Simulation summary

* Cu (Fm-3m, cubic), cleavage fracture on a (100) plane decorated with Cd_Cu substitutional defects, Cd coverage 3.92 atoms nm⁻² or 1 per 4 primitive 1×1 cells, no net cell charge, cleavage through a 1.79 Å interlayer gap: r²SCAN rigid separation energy (at a rigid opening of 2.2 Å) 2.744 J/m², rigid separation energy (rigidly separated, far apart) 3.046 J/m²